Simulation summary

tantalum(III) nitride (P-6m2, #187), S_i, most stable configuration, S on the site of a displaced N atom, 6 Ta and 4 N neighboring S, host N left off lattice positions; r2SCAN; smallest ħω of the three localized S modes in a rigid host lattice 57 meV; second-lowest of the three local vibrational mode energies of S (host atoms fixed) 62 meV; energy of the highest of the three local vibrational modes of S in a frozen host lattice 64 meV
titanium disilicide (Cmcm, #63), interstitial S (S_i) diffusion, S displacing Si from its site, rate-limiting saddle for in-plane diffusion in (010), 3 Si and 1 Ti neighbours, host Si pushed off ideal sites; r2SCAN; vibrational quantum of S for the lower of two modes orthogonal to the reaction coordinate (rigid host) 33 meV; vibrational quantum of S for the higher of two modes orthogonal to the reaction coordinate (rigid host) 59 meV